DFT-PBEsol predicts that cesium silver oxide (CsAgO) (space group Cmcm) (with the lattice vectors of CsAuO) (remark: without LO-TO splitting) has a top zone-centre optical mode of 512 1/cm.
DFT-PBEsol predicts that ordered Ta0.5Nb0.5Co2 (space group P-6m2) (FM) has a lattice parameter along the a axis of 4.697 Å, a length of lattice vector c of 7.653 Å, a calculated density of 11.57 g/cm^3 and an average nearest-neighbour interatomic distance of 2.471 Å.